Computed values

Task: estimate the DSH result for Fr2NiF6 (Fm-3m) (+0.75% biaxial strain in the (001) plane).
Answer: calculated VBM–CBM gap 8.14 eV

Task: estimate the r2SCAN-L result for HfZrNbN<sub>3</sub> (hafnium zirconium niobium nitride) (P3m1, No. 156).
Answer: electronic density of states near the Fermi level (within about 0.2 eV) 0.349 states/eV per atom

Task: estimate the rev-vdW-DF2 result for H<sub>2</sub>Zn<sub>2</sub>O<sub>3</sub> (P-3m1, No. 164).
Answer: atomic volume 8.8 Å³ per atom

Q: What does DFT-PBEsol give for NaAuSe (sodium gold selenide) (Cmcm, No. 63) (remark: doubtful: it relaxed to a cell whose proportions differ from the given one's by over 8%)?
A: The direction-averaged hole mass m<sub>h</sub> (harmonic mean) is 0.601 m₀.

Task: estimate the MACE-MPA-0 (machine-learned potential) result for intermetallic Ni<sub>2</sub>Au<sub>3</sub>CuSn<sub>6</sub> (P-31c, No. 163).
Answer: G<sub>Hill</sub> 29.71 GPa, Young's modulus E in the Hill approximation 79.56 GPa, maximum phonon frequency at Γ (simulation cell) 202.4 cm^-1, E − E(P-31m order, 67% unlike pairs) 0.956 meV atom⁻¹, Poisson's ratio (Voigt–Reuss–Hill average) 0.339 and longitudinal acoustic velocity (polycrystalline average) 3.509 km s⁻¹

Q: What does r2SCAN+D3(BJ)+SOC give for platinum pernitride (Pa-3, No. 205) (under biaxial strain of -0.8% in the (001) plane)?
A: The E<sub>strained</sub> − E<sub>unstrained</sub> is 3.293 meV atom⁻¹ and the average in-plane stress (tensile positive) is -7.274 GPa.

Task: estimate the DFT-PBEsol result for intermetallic Co<sub>3</sub>Pt<sub>2</sub>PdNi<sub>6</sub> (Pmm2, No. 25).
Answer: atomic volume 11.6 Å³ per atom

Q: What does AM05+SOC give for intermetallic Co<sub>3</sub>CuAl<sub>4</sub> (P3m1, No. 156)?
A: The electronic density of states near the Fermi level (within about 0.2 eV) is 0.869 states/eV per atom, the largest local magnetic moment (spin contribution) is 1.386 μB and the maximum magnitude of the site-projected orbital moment is 0.073 μB.

Task: estimate the DFT (LDA) result for gold monosulfide (P2<sub>1</sub>/c, No. 14) (remark: doubtful: it relaxed to a cell whose proportions differ from the given one's by over 8%).
Answer: G<sub>Hill</sub> 20.34 GPa, Young's modulus E in the Hill approximation 55.98 GPa, Poisson's ratio (Voigt–Reuss–Hill average) 0.376, longitudinal acoustic velocity (polycrystalline average) 3.158 km s⁻¹, polycrystalline shear wave velocity 1.406 km s⁻¹ and Debye temperature from elastic wave velocities 178.7 K

Task: estimate the SevenNet-l3i5 (machine-learned potential) result for intermetallic FeCo<sub>2</sub>PdNi<sub>4</sub> (P-4m2, No. 115).
Answer: atomic volume 11.5 Å³ per atom

Task: estimate the DFT-PBEsol result for intermetallic RuCo<sub>2</sub>Ni (Cm, No. 8) (at 4 GPa).
Answer: electronic density of states near the Fermi level (within about 0.2 eV) 1.463 states/eV per atom, avg. Fermi velocity v<sub>F</sub> 2.423 10⁵ m/s, spin polarisation of the electronic states near the Fermi level -6.67 % and largest local magnetic moment (spin contribution) 1.187 μB

Q: What does PBE0 give for Bi<sub>2</sub>Sb<sub>4</sub>SeTe<sub>8</sub> (P3m1, No. 156) (sheared by +4.5% between the [1-100] and [11-20] axes)?
A: The calculated direct gap E<sub>g</sub>,dir is 0.909 eV.